{"formula": "CuAuZnGeS4", "sg": "I-4, tetragonal", "xc": "PBEsol+U", "remark": "doubtful: it includes the strain energy of another functional's geometry", "mixing enthalpy with respect to I-4 Cu2ZnGeS4 and I-4 Au2ZnGeS4 [meV atom⁻¹]": 6.236}